With r²SCAN+rVV10, we obtain for CsRhIrSb₂ [#119] a permittivity at 633 nm (ε1) of 10 and a permittivity at 633 nm (ε2) of 14. Calculations on PtCuAu₃ [#15] with r²SCAN yield a permittivity at 633 nm (ε1) of -7.9 and a permittivity at 633 nm (ε2) of 15.